TiSi2 (Fddd), interstitial Si, Si-Si dumbbell on Si's site, lowest such form found, with a the shortest axis and c the longest | r²SCAN | relaxation volume (96-site supercell): 17.8 Å³ | Bader charge of the interstitial Si atom: -0.82 e
In-Ga-Zn oxide (amorphous, 4:2:3 metal atomic ratio), O atom (bonded to 1 In, 1 Ga and 1 Zn; to 2 In, 1 Ga and 1 Zn without the defect; 3.17 Å from the defect) at an O vacancy (charge +2; the missing O was bonded to 2 In and 1 Zn; nearest metals Zn at 2.0 Å, In at 2.4 Å, In at 2.6 Å, In at 3.1 Å and Zn at 3.1 Å) | r²SCAN (remark: not checked against measurements; a learned potential made the glass; without the cell's charged background, about 0.2 eV higher per unit of positive charge; with the core hole its sign may differ) | initial-state O 1s binding-energy shift (relative to its element's mean in the defect-free film): 0.85 eV | initial-state O 1s binding-energy shift (relative to the same atom without the defect): 0.18 eV
perovskite SrTiO3 with 3 Zr for Ti in 8 formula units, one quasi-random cell, stress-free, space group P1, pseudocubic axes a ≤ b ≤ c | r2SCAN+rVV10 (remark: not checked against measurements; omits the quantum motion that keeps real SrTiO3 non-polar; includes local shifts around the defects) | mean polar displacement of Ti along a: 0.079 Å | mean polar displacement of Ti along b: 0.079 Å | mean polar displacement of Ti along c: 0.047 Å
gas-phase dissociation SnF4(py) → SnF4 + pyridine, py: pyridine | ωB97M-V//ωB97X-D3(BJ) (remark: not checked against measurements) | bond dissociation energy at 0 K: 1.30 eV
otherwise H-terminated 4H-SiC(000-1) with bilayer steps, reaction SiH3CH3(g) → SiH2CH3* + H* (dissociative adsorption; SiH2CH3 goes to the C atom and H to the Si atom) at an atom of a step's edge and a top atom bonded to it (bare Si and bare C), 2.62 nm² surface cell | transition-state theory on HSE06-D3(BJ)//r2SCAN+rVV10 (remark: r2SCAN+rVV10 missed its lab check on barriers) | log10 of the rate of crossing the barrier in s⁻¹ (from the gas at 1 Torr, per free site, 1100 °C): 2.8 | log10 of the rate of crossing the barrier in s⁻¹ (from the gas at 1 Torr, per free site, 1350 °C): 2.7 | log10 of the rate of crossing the barrier in s⁻¹ (from the gas at 1 Torr, per free site, 1600 °C): 2.6 | log10 of the rate constant of crossing the barrier in s⁻¹ (from the adsorbed state, 1100 °C): 10.9 | log10 of the rate constant of crossing the barrier in s⁻¹ (from the adsorbed state, 1350 °C): 11.0 | log10 of the rate constant of crossing the barrier in s⁻¹ (from the adsorbed state, 1600 °C): 11.1
AlN(0001) fully covered by NH2 and NH3 in a 3:1 ratio, one per top Al site, reaction N-H* + MoCl5 → N-MoCl4* + HCl, 1.00 nm² supercell | optB88-vdW//r2SCAN+rVV10 (remark: r2SCAN+rVV10 missed its lab check on barriers; a lower path may exist; a proton moves first, over the path's highest saddle; includes a surface proton's move; other bonds change too; the polar slab has an unscreened field) | activation barrier (from the adsorbed state): 0.62 eV
InGaZnO4 in a low-density amorphous state at 5.53 g/cm³, O atom (neighbours Ga at 1.82 Å (which has 4 O), Zn at 1.94 Å (4 O), Zn at 1.96 Å (4 O); 2.59 Å from the defect) at interstitial H (charge 0; as H on metal; nearest metals Zn at 1.7 Å, Zn at 1.8 Å, Ga at 2.6 Å, Ga at 3.3 Å and Zn at 3.3 Å) | r²SCAN (remark: a learned potential made the glass; this form is never the stable one in HSE06) | isotropic ¹⁷O hyperfine coupling: -25.1 MHz | principal ¹⁷O hyperfine value (smallest in size): -14.3 MHz | principal ¹⁷O hyperfine value (middle in size): -14.6 MHz | principal ¹⁷O hyperfine value (largest in size): -46.2 MHz
bare ruthenium(0001), reaction AlEt3 → AlEt2* + Et* (AlEt3 = triethylaluminium) at a full inhibitor layer of aniline (bound by aniline → C6H6N* + ½ H2; 1.9 per nm²), less one molecule per cell,, 1.57 nm² supercell | rev-vdW-DF2//r2SCAN+rVV10 (remark: not checked against measurements) | reaction energy (from the separated reactants to the adsorbed products): -2.44 eV
Pd2Ga intermetallic (No. 62), crystal structure from r2SCAN, cell edges b, a, c in order of increasing length | r2SCAN + Boltzmann transport with a constant mean free path (remark: not checked against measurements) | transverse orbital magnetoresistance Δρ/ρ (averaged over three axes, with field times mean free path at 100 T nm): 1.9 % | transverse orbital magnetoresistance Δρ/ρ (averaged over three axes, with field times mean free path at 1000 T nm): 49 % | longitudinal orbital magnetoresistance Δρ/ρ (averaged over three axes, with field times mean free path at 100 T nm): 1.1 % | longitudinal orbital magnetoresistance Δρ/ρ (averaged over three axes, with field times mean free path at 1000 T nm): 21 %
rutile SnO2 (P42/mnm), interstitial O, in its lowest form at each charge | HSE06 (remark: the supercell may bias an open shell's anisotropy; not checked against measurements) | change in formation energy at a hydrostatic volume change of -1.5% (charge +1, Fermi level at the valence band top): 171 meV | change in formation energy at a hydrostatic volume change of +1.5% (charge +1, Fermi level at the valence band top): -173 meV | change in formation energy at -2% biaxial strain in the (001) plane (charge +1, Fermi level at the valence band top): 242 meV | change in formation energy at +2% biaxial strain in the (001) plane (charge +1, Fermi level at the valence band top): -258 meV | change in formation energy at -1% strain under uniaxial stress along [100] in the most favourable orientation (charge +1, Fermi level at the valence band top): 20 meV | change in formation energy at +1% strain under uniaxial stress along [100] in the most favourable orientation (charge +1, Fermi level at the valence band top): -33 meV
α-Al2O3(0001) following HF adsorption on the bare surface to θ = 5.1 nm⁻², 1.37 nm² surface cell | r2SCAN+rVV10 (remark: a rebuilt layer, which a real surface needn't reach) | mean Bader charge before the modification (surface Al bonded to 1 F of the added atoms): 2.56 e | mean Bader charge after the modification (surface Al bonded to 1 F of the added atoms): 2.59 e | mean length of the intact back bonds to O before the modification (surface Al bonded to 1 F of the added atoms): 1.764 Å | mean length of the intact back bonds to O after the modification (surface Al bonded to 1 F of the added atoms): 1.804 Å
the aqueous equilibrium [Ga(NH2OH)(H2O)5]³⁺ ⇌ [Ga(NH2OH)(OH)(H2O)4]²⁺ + H⁺, ligand, in any protonation state: hydroxylamine | ωB97M-V/C-PCM//B3LYP-D4 with no outer waters and a literature proton hydration energy (remark: the same calculation in ωB97M-V/SMD missed its lab check) | pKa at 25 °C: -11.1